Calculated properties

Mg2Sn2AsP3 (C2), (40-1) surface by r2SCAN+rVV10 → surface energy 0.9 J/m2